Calculated properties

DFT-r2SCAN run on Fe3Al2Si (space group P-3m1), (11-20) surface finished: surface energy γ = 1.70 J/m^2
DFT-r2SCAN run on (100) MnTa8 surface (space group I4/mmm, #139) finished: surface energy γ = 2.73 J/m^2
DFT-r2SCAN run on ZrVFe (space group Amm2), (111) surface finished: surface energy γ = 2.35 J/m^2
DFT-r2SCAN run on (101) FeMn3Ge2 surface (space group Cm, #8) finished: surface energy γ = 1.20 J/m^2
DFT-r2SCAN run on (10-12) Ga3Nb2Ti3 surface (space group P63/mcm, #193) finished: surface energy γ = 2.04 J/m^2
DFT-r2SCAN run on Ta5Ge3 (space group I4/mcm), (111) surface finished: surface energy γ = 2.16 J/m^2
DFT-r2SCAN run on (0001) ordered Ba0.875Ca0.125PtTeO6 surface (space group P312, #149) (remark: may be polar) finished: surface energy γ = 1.72 J/m^2
DFT-r2SCAN run on (100) Zn4Pt2Ca surface (space group P42/mnm, #136) finished: surface energy γ = 1.06 J/m^2
DFT-r2SCAN run on (130) MgY2Ge2 surface (space group Cmmm, #65) finished: surface energy γ = 1.04 J/m^2
DFT-r2SCAN run on Ca2GaSbO6 (space group P21/c), (11-3) surface finished: surface energy γ = 1.43 J/m^2
DFT-r2SCAN run on (110) Ir6La4O19 surface (space group I23, #197) finished: surface energy γ = 1.35 J/m^2
r2SCAN+rVV10 run on (10-3) SbTeSe3 surface (space group P21/m, #11) (remark: perhaps lowered by a distortion) finished: surface energy γ = 0.18 J/m^2
DFT-r2SCAN run on (100) Ir3NiSc4 surface (space group I4/mmm, #139) finished: surface energy γ = 1.85 J/m^2
DFT-r2SCAN run on (11-22) Al2Fe3V surface (space group P-3m1, #164) finished: surface energy γ = 2.45 J/m^2
r2SCAN+rVV10 run on (021) SnCdSbP surface (space group Cc, #9) finished: surface energy γ = 0.57 J/m^2
DFT-r2SCAN run on (211) beta′-AlTiNi2 surface, ISPIN = 1 finished: surface energy γ = 2.31 J/m^2
DFT-r2SCAN run on (102) BeMgSi2P4 surface (space group I-4, #82) finished: surface energy γ = 0.98 J/m^2
DFT-r2SCAN run on (0001) ordered Sc4.5Al1.5N surface (space group P-3m1, #164) finished: surface energy γ = 1.30 J/m^2
DFT-r2SCAN run on (102) Sc3BiS6 surface (space group Pnma, #62) finished: surface energy γ = 0.61 J/m^2
DFT-r2SCAN run on (201) GaZnMn6N2 surface (space group P4/mmm, #123) finished: surface energy γ = 1.43 J/m^2
DFT-r2SCAN run on (0001) Na2Al2O7B2 surface (space group P-31c, #163) (remark: perhaps lowered by a distortion) finished: surface energy γ = 1.15 J/m^2
DFT-r2SCAN run on (001) Ir8As23S surface (space group Pm, #6) (remark: may be polar) finished: surface energy γ = 1.13 J/m^2
DFT-r2SCAN run on (100) Ta15Sr8AsO48 surface (space group P1, #1) finished: surface energy γ = 1.33 J/m^2
DFT-r2SCAN run on (100) In2CaO4 surface (space group Fd-3m, #227), another termination finished: surface energy γ = 1.10 J/m^2
DFT-r2SCAN run on (120) RuGaO4 surface (space group P2/c, #13) finished: surface energy γ = 1.23 J/m^2
DFT-r2SCAN run on (210) Ir3Si2 surface (space group Pnma, #62) (remark: perhaps lowered by a distortion) finished: surface energy γ = 1.78 J/m^2
DFT-r2SCAN run on (10-12) TiAcGe3 surface (space group P63/mmc, #194) finished: surface energy γ = 1.24 J/m^2
DFT (LDA) run on (001) GaPt4Ni3 surface (space group I4/mmm, #139) finished: surface energy γ = 2.34 J/m^2
DFT-r2SCAN run on (151) Ta5B6 surface (space group Cmmm, #65) finished: surface energy γ = 3.19 J/m^2
DFT-r2SCAN run on (331) L21 InAg2Y surface finished: surface energy γ = 1.19 J/m^2
DFT-PBEsol run on (11-21) Ga3CuTa2 surface (space group P63/mmc, #194) finished: surface energy γ = 1.92 J/m^2
r2SCAN+rVV10 run on Y3GeSe2 (space group Immm), (105) surface finished: surface energy γ = 0.93 J/m^2